Simulation summary

* tetragonal Ta2NbW5 (#115): SevenNet-l3i5 (machine-learned potential) polycrystalline shear modulus in the Voigt-Reuss-Hill approximation 60.17 GPa, modulus of elasticity (Hill average) 168.4 GPa, second-order elastic constant C11 364.4 GPa, second-order elastic constant C12 234.8 GPa, second-order elastic constant C13 243.4 GPa, second-order elastic constant C33 348.8 GPa
* orthorhombic CaBi2S4 (#63): PBEsol polycrystalline shear modulus in the Voigt-Reuss-Hill approximation 25.07 GPa, modulus of elasticity (Hill average) 66.33 GPa, ν (Hill average) 0.323, speed of sound (longitudinal, polycrystalline) 4.114 km/s, polycrystalline shear wave velocity 2.104 km/s
* Na2MgHfTe4 (P2/m): PBEsol polycrystalline shear modulus in the Voigt-Reuss-Hill approximation 19.10 GPa, modulus of elasticity (Hill average) 48.18 GPa, ν (Hill average) 0.261, speed of sound (longitudinal, polycrystalline) 3.248 km/s, polycrystalline shear wave velocity 1.847 km/s
* monoclinic BiSb3S4Te2 (#8): rVV10 polycrystalline shear modulus in the Voigt-Reuss-Hill approximation 20.71 GPa, modulus of elasticity (Hill average) 52.14 GPa, ω_max(Γ) of the simulation cell 236.6 cm^-1, ν (Hill average) 0.259
* Sn7C3 (Imm2): PET-OMat-S (machine-learned potential) (remark: doubtful: the cell is unstable against strain in DFT) polycrystalline shear modulus in the Voigt-Reuss-Hill approximation 21.15 GPa, modulus of elasticity (Hill average) 55.59 GPa, ν (Hill average) 0.314, speed of sound (longitudinal, polycrystalline) 3.560 km/s, polycrystalline shear wave velocity 1.854 km/s, elastic Debye temperature θ_D 215.9 K
* half-Heusler HfRhAs: PET-OMat-S (machine-learned potential) polycrystalline shear modulus in the Voigt-Reuss-Hill approximation 53.00 GPa, modulus of elasticity (Hill average) 141.3 GPa, second-order elastic constant C11 191.3 GPa, second-order elastic constant C12 115.4 GPa, second-order elastic constant C44 66.29 GPa, ν (Hill average) 0.333
* monoclinic In5GaP2Sb4 (#8): PET-MAD-S 1.6 (machine-learned potential) polycrystalline shear modulus in the Voigt-Reuss-Hill approximation 23.90 GPa, modulus of elasticity (Hill average) 61.73 GPa, ω_max(Γ) of the simulation cell 309.5 cm^-1, ν (Hill average) 0.291, Vickers hardness predicted by an empirical model 3.609 GPa, speed of sound (longitudinal, polycrystalline) 3.877 km/s
* monoclinic ordered Ba0.5Sr0.5Zn2O3 (#12): PBEsol polycrystalline shear modulus in the Voigt-Reuss-Hill approximation 55.59 GPa, modulus of elasticity (Hill average) 145.6 GPa, ω_max(Γ) of the simulation cell 570.4 cm^-1, ΔH_mix relative to SrZn2O3 (Immm) and BaZn2O3 (Immm) 8.261 meV atom⁻¹, ν (Hill average) 0.310, speed of sound (longitudinal, polycrystalline) 5.632 km/s
* tetragonal AgHg2GaSe4 (#121): PET-OMat-S+D3(BJ) (machine-learned potential) polycrystalline shear modulus in the Voigt-Reuss-Hill approximation 14.09 GPa, modulus of elasticity (Hill average) 38.76 GPa, second-order elastic constant C11 63.11 GPa, second-order elastic constant C12 47.56 GPa, second-order elastic constant C13 46.65 GPa, second-order elastic constant C33 59.89 GPa
* Na2Li2CaP2 (R-3m): PET-OMAD-S (machine-learned potential) polycrystalline shear modulus in the Voigt-Reuss-Hill approximation 28.64 GPa, modulus of elasticity (Hill average) 68.09 GPa, second-order elastic constant C11 87.19 GPa, second-order elastic constant C12 18.78 GPa, second-order elastic constant C13 19.35 GPa, second-order elastic constant C33 49.57 GPa
* WMoVCrC2 (P4mm): MACE-MPA-0 (machine-learned potential) polycrystalline shear modulus in the Voigt-Reuss-Hill approximation 146.1 GPa, modulus of elasticity (Hill average) 385.9 GPa, second-order elastic constant C11 536.7 GPa, second-order elastic constant C12 337.9 GPa, second-order elastic constant C13 208.8 GPa, second-order elastic constant C33 638.3 GPa
* tetragonal CdZn2STe2 (#119): MACE-MPA-0 (machine-learned potential) polycrystalline shear modulus in the Voigt-Reuss-Hill approximation 17.40 GPa, modulus of elasticity (Hill average) 46.23 GPa, second-order elastic constant C11 73.64 GPa, second-order elastic constant C12 20.92 GPa, second-order elastic constant C13 38.33 GPa, second-order elastic constant C33 62.00 GPa
* orthorhombic RbTlGeCl5Br (#44): PET-OMAD-S (machine-learned potential) polycrystalline shear modulus in the Voigt-Reuss-Hill approximation 7.19 GPa, modulus of elasticity (Hill average) 18.59 GPa, ω_max(Γ) of the simulation cell 299.7 cm^-1, ΔH_mix relative to Rb2GeCl5Br (I4mm) and Tl2GeCl5Br (I4mm) 1.030 meV atom⁻¹, ν (Hill average) 0.293, speed of sound (longitudinal, polycrystalline) 2.399 km/s
* hexagonal MoNi2 (#191): EAM (force field) polycrystalline shear modulus in the Voigt-Reuss-Hill approximation 48.42 GPa, modulus of elasticity (Hill average) 129.2 GPa, second-order elastic constant C11 222.5 GPa, second-order elastic constant C12 102.7 GPa, second-order elastic constant C13 65.63 GPa, second-order elastic constant C33 256.0 GPa
* monoclinic CaMnBr4Cl2 (#5): rVV10 polycrystalline shear modulus in the Voigt-Reuss-Hill approximation 6.08 GPa, modulus of elasticity (Hill average) 16.36 GPa, ω_max(Γ) of the simulation cell 320.1 cm^-1, largest atomic spin magnetic moment 2.888 μB, ΔH_mix relative to CaMnCl6 (C2) and CaMnBr6 (C2) -8.530 meV atom⁻¹, ν (Hill average) 0.345
* trigonal Ti3TaGa2C2 (#156): PET-MAD-S 1.6 (machine-learned potential) polycrystalline shear modulus in the Voigt-Reuss-Hill approximation 108.7 GPa, modulus of elasticity (Hill average) 259.6 GPa, second-order elastic constant C11 269.9 GPa, second-order elastic constant C12 65.61 GPa, second-order elastic constant C13 78.70 GPa, second-order elastic constant C33 290.2 GPa
* Sc3As2S (P-3m1): MACE-MPA-0 (machine-learned potential) polycrystalline shear modulus in the Voigt-Reuss-Hill approximation 60.22 GPa, modulus of elasticity (Hill average) 145.8 GPa, second-order elastic constant C11 159.4 GPa, second-order elastic constant C12 42.31 GPa, second-order elastic constant C13 52.49 GPa, second-order elastic constant C33 143.4 GPa
* rhombohedral AgRhS2 (#166): MACE-MPA-0 (machine-learned potential) polycrystalline shear modulus in the Voigt-Reuss-Hill approximation 20.34 GPa, modulus of elasticity (Hill average) 55.21 GPa, second-order elastic constant C11 85.92 GPa, second-order elastic constant C12 31.95 GPa, second-order elastic constant C13 50.53 GPa, second-order elastic constant C33 194.1 GPa
* rhombohedral ordered Ca0.5Sr0.5F (#166): PET-MAD-S 1.6 (machine-learned potential) polycrystalline shear modulus in the Voigt-Reuss-Hill approximation 28.32 GPa, modulus of elasticity (Hill average) 70.60 GPa, second-order elastic constant C11 80.01 GPa, second-order elastic constant C12 32.22 GPa, second-order elastic constant C13 21.75 GPa, second-order elastic constant C33 107.6 GPa
* monoclinic ordered Cs1.5Rb0.5CuAs (#6): PET-OMAD-S (machine-learned potential) polycrystalline shear modulus in the Voigt-Reuss-Hill approximation 6.45 GPa, modulus of elasticity (Hill average) 17.23 GPa, ν (Hill average) 0.335, speed of sound (longitudinal, polycrystalline) 2.318 km/s, polycrystalline shear wave velocity 1.154 km/s, elastic Debye temperature θ_D 120.7 K
* trigonal MgZn5Se6 (#156): PET-OMAD-S (machine-learned potential) polycrystalline shear modulus in the Voigt-Reuss-Hill approximation 24.71 GPa, modulus of elasticity (Hill average) 65.06 GPa, second-order elastic constant C11 95.10 GPa, second-order elastic constant C12 45.83 GPa, second-order elastic constant C13 34.90 GPa, second-order elastic constant C33 110.6 GPa
* trigonal Sc2SSeH2 (#164): MACE-MPA-0+D3(BJ) (machine-learned potential) polycrystalline shear modulus in the Voigt-Reuss-Hill approximation 69.59 GPa, modulus of elasticity (Hill average) 171.6 GPa, second-order elastic constant C11 204.7 GPa, second-order elastic constant C12 67.98 GPa, second-order elastic constant C13 54.07 GPa, second-order elastic constant C33 203.4 GPa
* orthorhombic TaVN2 (#36): PBEsol polycrystalline shear modulus in the Voigt-Reuss-Hill approximation 249.1 GPa, modulus of elasticity (Hill average) 605.9 GPa, ν (Hill average) 0.216, speed of sound (longitudinal, polycrystalline) 7.816 km/s, polycrystalline shear wave velocity 4.702 km/s, elastic Debye temperature θ_D 729.0 K
* rhombohedral CaLaNO (#160): PET-OMat-S (machine-learned potential) polycrystalline shear modulus in the Voigt-Reuss-Hill approximation 55.07 GPa, modulus of elasticity (Hill average) 139.5 GPa, second-order elastic constant C11 186.8 GPa, second-order elastic constant C12 66.53 GPa, second-order elastic constant C13 53.06 GPa, second-order elastic constant C33 177.6 GPa